the reaction MoCl5* + SiH3* → MoCl4* + SiH3Cl* on Mo(110) by rev-vdW-DF2 (remark: this method missed its lab check; only an estimate, as no saddle converged; further bonds break past the saddle) → E_act vs. separately adsorbed reactants 0.60 eV
the reaction Ru(dmpd)2* + O* → Ru(dmpd)* + CH3C(CH2)CHC(CH3)CH2O* on Ru(0001), dmpd: 2,4-dimethylpentadienyl by RPBE//rev-vdW-DF2 (remark: only an estimate, as no saddle converged) → E_act vs. separately adsorbed reactants 1.91 eV
reaction (MeCp)* + O* → cyclo[C(CH2)CHCHCHCH]* + OH* on Rh(111) by RPBE//rev-vdW-DF2 (remark: the barrier may be too low, as DFT didn't follow the whole path) → E_act vs. separately adsorbed reactants 1.16 eV